r2SCAN meta-GGA run on an O vacancy holding one H in amorphous InGaZnO4 of low density (5.24 g/cm³), charge +1, with H bonded to Ga at 1.60 Å, Zn at 1.90 Å, and 2.56 Å from the nearest O (remark: a learned potential made the glass; this method's wavenumbers just missed their lab check) finished: highest harmonic wavenumber of H = 1745 cm-1, Bader charge of H = -0.44 e